Calculated properties

an optimally tuned hybrid (PBE-based) predicts that chalcopyrite copper gallium telluride has a tuned share of exact exchange at short range of 27.4 % and a spread of the Wannier function that it's tuned on of 6.82 Å².

an optimally tuned hybrid (PBE-based) gives Mg(SH)I (P63mc) a tuned share of exact exchange at short range of 50.3 % and a spread of the Wannier function that it's tuned on of 2.89 Å².

an optimally tuned hybrid (PBE-based) predicts that SrY2S4 (Pnma) has a tuned share of exact exchange at short range of 33.5 % and a spread of the Wannier function that it's tuned on of 2.34 Å².

an optimally tuned hybrid (PBE-based) gives ordered Mg0.25Cd0.75Se (P-43m) a tuned share of exact exchange at short range of 35.6 % and a spread of the Wannier function that it's tuned on of 2.70 Å².

an optimally tuned hybrid (PBE-based) predicts that RaSc(BO3)F2 (P-62c) has a tuned share of exact exchange at short range of 32.7 % and a spread of the Wannier function that it's tuned on of 1.12 Å².

an optimally tuned hybrid (PBE-based) gives 4H-zinc sulphide a tuned share of exact exchange at short range of 32.5 % and a spread of the Wannier function that it's tuned on of 2.02 Å².

an optimally tuned hybrid (PBE-based) predicts that K2NaGaAs2 (Ibam) has a tuned share of exact exchange at short range of 27.3 % and a spread of the Wannier function that it's tuned on of 3.35 Å².

an optimally tuned hybrid (PBE-based) predicts that ordered Mg0.5Cd0.5SnAs2 (I-4) has a tuned share of exact exchange at short range of 25.3 % and a spread of the Wannier function that it's tuned on of 3.56 Å².

an optimally tuned hybrid (PBE-based) predicts that layered perovskite RbLaNb2O7 (Imma) has a tuned share of exact exchange at short range of 22.5 % and a spread of the Wannier function that it's tuned on of 1.53 Å².

an optimally tuned hybrid (PBE-based) gives Y2O2(O2) (C2/m) a tuned share of exact exchange at short range of 34.1 % and a spread of the Wannier function that it's tuned on of 1.91 Å².

an optimally tuned hybrid (PBE-based) gives CuHgSI (Pna2_1) a tuned share of exact exchange at short range of 26.4 % and a spread of the Wannier function that it's tuned on of 0.75 Å².

an optimally tuned hybrid (PBE-based) gives Hf2N2S (Immm) a tuned share of exact exchange at short range of 16.8 % and a spread of the Wannier function that it's tuned on of 1.95 Å².

an optimally tuned hybrid (PBE-based) gives cubic barium tin oxide a tuned share of exact exchange at short range of 24.9 % and a spread of the Wannier function that it's tuned on of 1.00 Å².

an optimally tuned hybrid (PBE-based) predicts that RaAl(BO3)F2 (P-62c) has a tuned share of exact exchange at short range of 36.7 % and a spread of the Wannier function that it's tuned on of 1.13 Å².

an optimally tuned hybrid (PBE-based) gives YInSe2 (R-3m) a tuned share of exact exchange at short range of 29.6 % and a spread of the Wannier function that it's tuned on of 2.86 Å².

an optimally tuned hybrid (PBE-based) predicts that AgInSeS (I2_12_12_1) has a tuned share of exact exchange at short range of 30.4 % and a spread of the Wannier function that it's tuned on of 2.47 Å².